We ran HSE06 on the (Hᵢ–N(O)) defect complex in hexagonal La₂O₃ (+1 charge state, spin-1/2, at the O site with 6 La neighbors at an average distance of 2.73 Å, near-C1 symmetry) (remark: this charge is never the stable one) and found that its total spin population on the H atoms is 0.06 electrons, its total spin population on the La atoms is 0.03 electrons, its total spin population on the N atoms is 0.80 electrons and its total spin population on the O atoms is 0.12 electrons.

When the (Hᵢ–La(Zr)) defect complex in ZrSiO₄ (I4₁/amd) (q = +1, S = 1/2, approximately C1 symmetry) is calculated with r²SCAN on HSE06 geometries (remark: this charge is never the stable one), the total spin population on the H atoms is 0.00 electrons, the total spin population on the La atoms is 0.01 electrons, the total spin population on the O atoms is 1.03 electrons, the total spin population on the Si atoms is -0.02 electrons and the total spin population on the Zr atoms is -0.02 electrons.